| crystal | space group | case | functional | remark | result | experimental value |
|---|---|---|---|---|---|---|
| GaAlSb₂ (010) surface | #8 | 5.5 Å thick film | PBEsol | - | surface energy 0.3 J/m2 | - |
| PtPd₃Ni₂Si₃ | #38 | - | PBEsol | - | bulk modulus 212 GPa | - |
| wurtzite InAs | P63mc | (11-20) surface, 6.5 Å film | PBE | - | electron affinity 4.1 eV | InAs (cubic, F-43m): electron affinity = 4.9 eV |
| cobalt gallate | #141 | - | PBEsol | - | largest spin moment on one atom 2.448 μB | - |
| BiSbTe3 | P21/m | sheet, 1 layer | r2SCAN+D3(BJ) | - | cleavage energy 0.3 J/m2 | - |
| fcc titanium (111) surface | - | 19.0 Å thick film | PBE | - | density of states within about 0.2 eV of the Fermi level 1.827 states/eV per atom | - |
| W3Mn3C | Fd-3m | neutral C interstitial, 28-atom cell, from the pure elements | PBEsol | - | formation energy 1.5 eV | - |
| alpha-gallium sesquioxide (0001) surface | - | 4.5 Å thick film | MACE-MPA-0+D3(BJ) (machine-learned potential) | - | surface energy 1.5 J/m2 | - |
| NbWS4 | Cm | - | LDA | doubtful: it includes the strain energy of another functional's geometry | formation energy -1.1 eV/atom | - |
| Nb₂Cr₂CN | #99 | - | PBEsol | - | density of states within about 0.2 eV of the Fermi level 0.428 states/eV per atom; shear modulus (Hill average) 170.1 GPa; Young's modulus (Hill average) 428.8 GPa; elastic constant C11 540.5 GPa; elastic constant C12 228.5 GPa; elastic constant C13 157.7 GPa | - |
| Au₃AlGa₂Te₆ | #8 | - | PBEsol | - | mean distance from Ga to its 4 nearest neighbours 2.738 Å; mean distance from Al to its 4 nearest neighbours 2.699 Å | - |
| W₂MoS₆ | #8 | 2D form, 1-layer | PBE+D3(BJ) | - | electron affinity 3.9 eV | - |
| YFe2Si2 | I4/mmm | (100) surface, 3.9 Å film | PBE | doubtful | work function 4.3 eV | - |
| Ti2SiGe | Pmn21 | (100) surface, 9.2 Å film | LDA | - | density of states within about 0.2 eV of the Fermi level 0.631 states/eV per atom | - |
| LaLuY₂O₆ | #156 | - | PBE | doubtful: the cell and its end members may not have kept one structure | energy of mixing from LaYO3 and LuYO3 in the P3m1 structure 21.63 meV/atom | - |
| chalcopyrite MgSnAs₂ (110) surface | - | 4.3 Å thick film | PBE | - | ionization energy 5.4 eV | - |